With ωB97X-D3(BJ), we obtain for gaseous MgCp(CF3)⁻ (doublet, anion of: (cyclopentadienyl)(trifluoromethyl)magnesium) a length of the shortest bond between central Mg and ligand C of 2.245 Å, a center-to-ligand d_max(Mg–C) of 2.491 Å and a C–Mg–Cp(centroid) angle of 118 degrees.